{"compound": "first intermediate of Ge–O bond scission in GeCl(OH)2-OGeH3 (GeO2 cluster model) by aqueous HF2⁻", "system": "3 further explicit waters, etchant at 1 mol/L, associative path; at this point: adduct", "method": "B3LYP-D4/C-PCM", "length of the Ge–O bond to the leaving group [Å]": 1.783, "Ge–F distance to the incoming group [Å]": 1.845, "angle of the new bond relative to the bond to the leaving group [deg]": 92}
{"compound": "intermediate in the aqueous cleavage of the Ge-O bond of Ge(OH)3-OSi(OH)3 (a cluster model of SiGe's oxide) by HF2⁻", "system": "3 further explicit waters, etchant at 1 mol/L, associative path; at this point: adduct", "method": "B3LYP-D4/C-PCM", "length of the Ge–O bond to the leaving group [Å]": 1.779, "Ge–F distance to the incoming group [Å]": 1.870, "angle of the new bond relative to the bond to the leaving group [deg]": 90}